Within DFT-PBEsol, Cu$_{10}$SnGe [C2/m] (at 6 GPa) is found to have a lowest optical phonon at the zone centre (negative if imaginary) of 76.18 cm⁻¹. Within rVV10, tetradymite (Bi2Te2S) [R-3m] (+3.6% shear strain between [11-20] and [0001]) is found to have a lowest optical phonon at the zone centre (negative if imaginary) of 33.42 cm⁻¹. orthorhombic palladium monosilicide (biaxially strained by -2% in the (001) plane) was studied in PET-OMAD-S (machine-learned potential), where its lowest optical phonon at the zone centre (negative if imaginary) equals 99.55 cm⁻¹. Within DFT-r2SCAN, MgCd$_{2}$Hg$_{2}$Te$_{5}$ [R3m] ((0001) biaxial strain, ε$_{∥}$ = +2%, ε$_{⊥}$ = 0) is found to have a lowest optical phonon at the zone centre (negative if imaginary) of 17.19 cm⁻¹. Within DFT-PBEsol, yttrium niobate [P2/c] (at 5 GPa) is found to have a lowest optical phonon at the zone centre (negative if imaginary) of 149.4 cm⁻¹, a mean electronic relative permittivity of 5.034 and a long-wavelength refractive index (mean over directions) of 2.244. CsRbSn2O3 [R-3m] (-2.4% biaxial strain in the (10-10) plane, other dimensions held) was studied in DFT-PBEsol, where its lowest optical phonon at the zone centre (negative if imaginary) equals 42.46 cm⁻¹. Within DFT-PBEsol, Pd3WSe5 [R3] is found to have a lowest optical phonon at the zone centre (negative if imaginary) of 56.43 cm⁻¹. Within PET-OMat-S (machine-learned potential), Sc2Al3N5 [Imm2] is found to have a lowest optical phonon at the zone centre (negative if imaginary) of 154.8 cm⁻¹. Within DFT-PBEsol, Mg2Bi2O7 [C2/m] (on the lattice of Mg2V2O7) is found to have a lowest optical phonon at the zone centre (negative if imaginary) of -193.7 cm⁻¹. Within AM05, Y$_{2}$FeZnC [P4/mmm] (+3.6% uniaxial deformation along [110]) is found to have a lowest optical phonon at the zone centre (negative if imaginary) of -43.15 cm⁻¹. Within EAM (force field), Ta2Co [I4/mcm] (-1% biaxial strain in the (001) plane) is found to have a lowest optical phonon at the zone centre (negative if imaginary) of 64.83 cm⁻¹. Within DFT (LDA), Cd$_{4}$Zn$_{2}$S$_{3}$Se$_{3}$ [P3m1] is found to have a lowest optical phonon at the zone centre (negative if imaginary) of 22.47 cm⁻¹. Within DFT-r2SCAN, Cd$_{2}$GeS$_{4}$ [I$\bar{4}$] is found to have a lowest optical phonon at the zone centre (negative if imaginary) of 63.97 cm⁻¹. Within PET-MAD-S 1.6 (machine-learned potential), GaAl$_{2}$B$_{2}$N$_{5}$ [Cm] is found to have a lowest optical phonon at the zone centre (negative if imaginary) of 181.8 cm⁻¹. CBrN [Pmmn] (at 8 GPa) was studied in PBEsol+D3(BJ), where its lowest optical phonon at the zone centre (negative if imaginary) equals 100.9 cm⁻¹. ScInSe$_{2}$ [P6$_{3}$/mmc] was studied in DFT-HSE06, where its lowest optical phonon at the zone centre (negative if imaginary) equals 36.10 cm⁻¹.